DFT results

Crystal; Space group; Functional; Remark; Highest phonon wavenumber at q = 0 (without LO–TO splitting) [cm⁻¹]
Ge4Ir8Li3Mg; #139; DFT-PBEsol; without LO-TO splitting; 488